With rev-vdW-DF2, we obtain for the reaction cyclo[C(CHCHO)CHCHCHCH]* + O* → cyclo[C(CHCO)CHCHCHCH]* + OH* on Rh(100) (remark: this method missed its lab check) an activation barrier with respect to the separately adsorbed reactants of 1.07 eV.
With RPBE//rev-vdW-DF2, we obtain for the reaction IrCp(CO)2* + O* → Ir(CO)2* + cyclo[CH(O)CHCHCHCH]* on Ir(111) precovered with 7.4 O per nm² (1.61 nm² cell) (remark: the barrier may be far too high, as the path may not begin at the reactant's lowest pose; the barrier may be too low, as DFT didn't follow the whole path; a lower path may have been missed; DFT didn't follow the whole path) an activation barrier with respect to the separately adsorbed reactants of 2.81 eV.
With optB88-vdW//rev-vdW-DF2, we obtain for the surface reaction NH3(ads) + F(ads) → NH2(ads) + HF(ads) on Si/Ti-terminated Ti5Si3(0001) (remark: the same calculation in rev-vdW-DF2 missed its lab check; the program warned about an electronic state) an activation barrier with respect to the separately adsorbed reactants of 2.16 eV.
With optB88-vdW//rev-vdW-DF2, we obtain for the reaction ScCp2Cl* + H* → ScCpCl* + CpH* on Al/Sc-terminated Al3Sc(111) precovered with 10.3 H per nm² (2.03 nm² cell) (remark: the same calculation in rev-vdW-DF2 missed its lab check on clean surfaces' barriers; only an estimate, as no saddle converged) an activation barrier with respect to the separately adsorbed reactants of 1.56 eV.
With RPBE//rev-vdW-DF2, we obtain for the surface reaction iPr-amd(ads) + HCOOH(ads) → HiPr-amd(ads) + HCOO(ads) on Co(0001) (HiPr-amd: N,N'-diisopropylacetamidine, iPr-amd: N,N'-diisopropylacetamidinate) an activation barrier with respect to the separately adsorbed reactants of 0.69 eV.
With r2SCAN+rVV10//rev-vdW-DF2, we obtain for the conversion of adsorbed CH2CH(CH2)O and adsorbed oxygen into adsorbed CH2CH(CH)O and adsorbed OH on Pt(111) (remark: the same calculation in rev-vdW-DF2 missed its lab check) an activation barrier with respect to the separately adsorbed reactants of 1.49 eV.
With rev-vdW-DF2, we obtain for the reaction Zr(C2H5)Cp2Cl* + H* → ZrCp2Cl* + C2H6* on Al-terminated D023-ZrAl3(110) (remark: this method missed its lab check; a lower minimum lies just before the saddle) an activation barrier with respect to the separately adsorbed reactants of 0.63 eV.
Calculations on the reaction Ni(EtCp)2* + H* → Ni(EtCp)* + EtCpH* on Ni/Si-terminated NiSi(111) precovered with 2.6 H per nm² (1.54 nm² cell, EtCpH: 1-ethylcyclopentadiene) with rev-vdW-DF2 (remark: this method missed its lab check on clean surfaces' barriers; the layer rearranges into a higher form than its reference, and a lower one may exist; the barrier may be too low, as DFT didn't follow the whole path; DFT didn't follow the whole path; the saddle is mainly another motion than the bond's breaking) yield an activation barrier with respect to the separately adsorbed reactants of 1.14 eV.